DFT results

- Ga1 In1 O4 Zn1 (space group P2/m), Se_{O} defect, with an ordered cation distribution, O site with local environment 2 Ga + 2 Zn, mean neighbour distance 2.03 Å, net spin moment 1 μB when the charge is +1 and 0 μB when it is 0, in a metastable geometry when it is 0: HSE06 (remark: one charge is never the lowest (negative U); such energies were too low in their lab check) vertical emission energy for recombination of a conduction band electron with the defect in charge state +1 1.00 eV, vertical absorption energy for exciting an electron from the defect at charge 0 to the conduction band 2.49 eV, vertical photoluminescence energy for hole capture at charge 0 0.53 eV, vertical optical transition energy for hole ionization at q = +1 2.02 eV
- interstitial N in a stack of monoclinic HfO2(010) between Mo(110) electrodes, 1.4 Å from the electrode's outer plane at interface 1, 9.4×10¹³ per cm²: r2SCAN (remark: one site in one model; only its sign was checked against measurements) shift of the metal/oxide barrier for electrons (positive toward higher effective work function) 0.08 eV
- amorphous multicomponent oxide with In, Ga and Zn cations in a mole ratio of 1:3:6, Ga atom (bonded to 5 O; 3.63 Å from the defect) at interstitial H (charge -1; as a hydroxyl; nearest metals Zn at 2.3 Å, Zn at 2.4 Å, Ga at 2.4 Å, Zn at 2.7 Å and Zn at 2.9 Å): HSE06 on r²SCAN geometries (remark: such values missed their lab check; a learned potential made the glass; metals trap two of the electrons, and in HSE06 such forms are almost never as stable as charge +1) C_Q(⁷¹Ga) -19.4 MHz
- amorphous SiO2 slab with an areal density of 4.1 OH per nm², etch step (*O)SiF3 + H2O(g) → *OH + SiF3(OH)(g) (H2O breaking the last Si-O back bond; once the site has reacted with 2 HF), initial first coordination shell of one Si: F at 1.56, 1.57, 1.57 Å and O at 1.60 Å, in-plane cell area 1.45 nm²: r²SCAN+rVV10 (remark: one patch of a glass that a learned potential made; one site of one small amorphous model; the surface is metastable, as it has a lower form) atomic charge of the reacting Si atom at the transition state from Bader analysis 3.38 e, atomic charge of the reacting H atom at the transition state from Bader analysis 0.65 e
- gallium dangling bond back-bonded to three nitrogen atoms near the interface of SiO2 on polar GaN faces, 0.7 Å into the GaN from interface 1, the Ga face, (0001), of GaN against SiO2, total charge 0, reaction: among the atoms of Ga• + HF, a step that breaks N-Ga, Ga-F and O-H and forms Ga-H, Ga-F and Ga-O: HSE06 (remark: one path at one site in one model; a more direct path may be much lower; more than one step, with one saddle converged; not checked against measurements) Ea,fwd 1.94 eV, ETS − EFS 0.57 eV
- amorphous Al2O3 with 7.2 OH per nm², band of the O-H stretch of OH bonded to Al (one mode per cell) at the reacting site before the step O-H* + SiMe3(NMe2) → O-SiMe3* + HNMe2, 1.1 nm² cell: r²SCAN+rVV10 (remark: one small patch, and a learned potential made the glass) mean bond distance of the stretching bonds 0.956 Å, Cartesian interatomic force constant along the bond 52.2 eV/Å²
- bixbyite In2O3, (N_{O} + H_{i}) complex, charge +1, spin 1/2, about C1 symmetry, nucleus: O with 4 In at 2.12 to 2.23 Å, 2.89 Å from the atom with the most spin: HSE06 (remark: this charge is never the stable one) ¹⁷O A-tensor eigenvalue of smallest magnitude -0.54 MHz, intermediate-magnitude principal value of the ¹⁷O hyperfine tensor -1.38 MHz, ¹⁷O A-tensor eigenvalue of largest magnitude -23.2 MHz, core-polarisation term of the isotropic ¹⁷O HFCC 5.84 MHz
- amorphous TiO2 with 4.1 OH per 100 Å² of surface, reaction O-[C6H11]* + Ru(EtCp)2 → O-Ru(EtCp)* + [C6H11]EtCp (Ru(EtCp)2 = bis(ethylcyclopentadienyl)ruthenium) at a full inhibitor layer of 3-hexyne (bound by hexyne + H* → C6H11*; 2.7 per nm²), less one molecule per cell,, A = 1.46 nm², P = 10 Pa: transition-state theory on r²SCAN+rVV10 (remark: not checked against measurements; an unconfirmed saddle; one patch of a glass that a learned potential made; with estimated vibrations) log10 of net reaction events per site per second at 150 °C, disregarding competing reactions -19.0, log10 of net reaction events per site per second at 250 °C, disregarding competing reactions -15.1, log10 of net reaction events per site per second at 350 °C, disregarding competing reactions -12.5
- amorphous indium zinc oxide with an atomic In:Zn ratio of 1:3, Zn atom (bonded to 4 O; 3.94 Å from the defect) at an O vacancy (charge +2; the missing O was bonded to 4 In; nearest metals In at 2.2 Å, In at 2.5 Å, In at 2.6 Å, In at 2.6 Å and Zn at 2.9 Å): r2SCAN (remark: not checked against measurements; a learned potential made the glass; without the cell's charged background, about 0.2 eV higher per unit of positive charge; with the core hole its sign may differ) initial-state Zn 1s core-level binding energy shift relative to the Zn average in the defect-free film 0.16 eV, Zn 1s binding energy shift without final-state effects, relative to the same atom in the absence of the defect 0.15 eV
- B1 Li1 Pt3 (space group P-62m), r2SCAN lattice parameters and atomic positions: HSE06 (ρ₀λ)_a, constant mean free path 29.1 ×10⁻¹⁶ Ω m², ρλ along the c axis at constant λ 6.36 ×10⁻¹⁶ Ω m², ρ0λ from the directionally averaged conductivity in the constant-mean-free-path approximation 13.3 ×10⁻¹⁶ Ω m²
- free-standing wurtzite (P6_3mc) ZnO(11-20) slab with 10 cation layers, HF adsorbed on both faces, 3 per 29 Å² on each: r²SCAN+rVV10 (remark: not checked against measurements) ⟨d(F–cation)⟩ for surface F bound to 1 cation 1.92 Å, average net Bader charge of F with 1 cation neighbor at the surface -0.77 e, avg. bond length of surface F (CN = 2) 2.07 Å, average Bader charge on surface F atoms bonded to 2 cations -0.79 e, avg. bond length of surface F (CN = 3) 2.13 Å, average Bader charge on surface F atoms bonded to 3 cations -0.79 e
- gaseous Sn(OMe)3, name: trimethoxotin: PBE0-D3(BJ)//ωB97X-D3(BJ) (remark: not checked against measurements) vertical ionization energy 8.33 eV, adiabatic ionisation potential (AIP) 7.63 eV, VEA 2.16 eV, electron affinity E(optimized neutral) − E(optimized anion) 2.96 eV, anion VDE 3.50 eV
- Ga + Ru system (two neutral atoms in free space), spin-polarized (unrestricted), lowest state found: scalar-relativistic Hartree-Fock (remark: unlike r2SCAN's) net number of unpaired electrons at 1.4 Å 3, net number of unpaired electrons at 1.5 Å 3, net number of unpaired electrons at 1.6 Å 3, net number of unpaired electrons at 1.8 Å 3, net number of unpaired electrons at 2 Å 3
- the reaction H2O* + Cl* → HCl* + OH* on Ir(111): harmonic transition-state theory on RPBE//rev-vdW-DF2 log₁₀(k1/s⁻¹), forward step, per site with θ = 1 for each adsorbed reactant, T = 200 °C -0.3, log₁₀(k1/s⁻¹), forward step, per site with θ = 1 for each adsorbed reactant, T = 300 °C 2.0, log₁₀(k1/s⁻¹), forward step, per site with θ = 1 for each adsorbed reactant, T = 400 °C 3.7, 300 °C reverse rate constant per site at unit coverages, log10(k/s⁻¹) 12.4
- aqueous-phase Si–O bond scission in the SiO2 cluster model Si(OH)2F-OSiH3 by HF in the presence of acetic acid, associative route in 1 M pre-associated etchant with 3 extra explicit solvent waters: PBE0-D3(BJ)/SMD//B3LYP-D4 (remark: this method missed its lab check) free energy of the product complex with respect to the isolated reactants at 25 °C 13.2 kJ mol⁻¹
- W (space group Pm-3n), F_{i} defect, ground-state site, F–W coordination number 5, fluorine uptake from HF with H2 evolution: RPBE on rescaled r²SCAN geometries (remark: not checked against measurements) E_sol (no ZPE) 5.22 eV, solution energy with zero-point vibrational energy (ZPVE) evaluated at the r2SCAN level 5.18 eV
- Sn-substituted Pca2₁ Hf0.5Zr0.5O2, 6.25% of cation sites, stress-free, one Hf15Zr15Sn2O64 SQS, most favourable unconstrained ferroelectric reversal path identified in a cell of 32 f.u.: PBEsol (remark: not checked against measurements) switching barrier Eb 56.0 meV per formula unit
- Hf0.5Zr0.5O2:Sc (Pca2₁, 6.25% cation-site substitution, 1.56% of O sites vacant for charge balance), film orientation (111), +3% biaxial strain, Hf15Zr15Sc2O63 simulation cell, one quasi-random structure: r²SCAN+rVV10 mean BEC of Sc 3.92 e, mean BEC of Hf 5.21 e, mean BEC of Zr 5.30 e, mean BEC of O -2.63 e
- 4H-SiC, Er-on-C substitution, polytype 4H, C k-site, q = +2, 1 unpaired e⁻, Er relaxed off-site, carrier scattering excluded, N_def = 1E20/cm³, directional avg.: PBEsol (partly with r²SCAN force constants) + T-matrix and Boltzmann transport (remark: the same calculation in r2SCAN missed its lab check on dopants that give free carriers; the defect's scattering is probably a little low; leaves out scattering by the defect's spin or reorientation; from a small supercell, whose images affect the defect strongly) lattice thermal conductivity κL at 200 K 103 W/m·K, lattice thermal conductivity κL at 400 K 65.8 W/m·K, lattice thermal conductivity κL at 600 K 52.2 W/m·K
- a single W adatom on one layer of pseudomorphic Nb on Mo(110): RPBE (remark: not checked against measurements; the added element's arrangement is assumed) activation energy for adatom hopping along the easiest direction 0.411 eV
- the gas-phase dissociation WCl5(NCMe)⁻ → WCl5⁻ + MeCN, NCMe: acetonitrile: ωB97M-V//ωB97X-D3(BJ) (remark: not checked against measurements; far from the other functionals) E_diss at 0 K 0.45 eV
- beta-Si3N4, (Si_{N} + O_{i}) complex, charge 0, spin 1/2, on the N site with 3 Si at a mean 1.74 Å, about C1 symmetry, nucleus: O with 2 Si at 1.63 to 1.65 Å, part of the defect, 2.8 Å from the atom with the most spin: HSE06 (remark: this charge is never the stable one) ¹⁷O A-tensor eigenvalue of smallest magnitude -11.8 MHz, intermediate-magnitude principal value of the ¹⁷O hyperfine tensor -12.6 MHz, ¹⁷O A-tensor eigenvalue of largest magnitude -31.8 MHz, core-polarisation term of the isotropic ¹⁷O HFCC 4.67 MHz
- amorphous HfO2 with 6.7 OH per nm², F atom (bonded to Si, and to Hf of the surface) of intact adsorbed SiF4, coverage 0.84 per nm²: r²SCAN+rVV10 (remark: one small patch, and a learned potential made the glass) d_F-Si 1.80 Å, interatomic distance of the F-Hf bond (adsorbate to substrate) 2.17 Å, height relative to the topmost heavy atom of the surface before adsorption -0.9 Å
- reaction Ti(N(CH3)2)2(NH)Cl2* → Ti(N(CH3)2)2Cl2* + NH* on N/Ti-terminated TiN(100): RPBE//rev-vdW-DF2 transition-state energy relative to the adsorbed reactant 2.14 eV